According to optB88-vdW, the (10-10) rhombohedral ScHfP2 surface (No. 166) (5.3 Å film) has a work function Φ of 4.46 eV.
According to rev-vdW-DF2, the (1 0 0) tetragonal AuCu surface (No. 141) (11.3 Å film) has a work function Φ of 5.00 eV.
According to r2SCAN meta-GGA, the (100) surface of BaCaCuO3 (C2/m) (18.6 Å film) (remark: doubtful) has a work function Φ of 1.87 eV.
According to DFT (PBEsol), the (1 0 1) tetragonal VMo surface (No. 129) (10.9 Å film) has a work function Φ of 4.22 eV.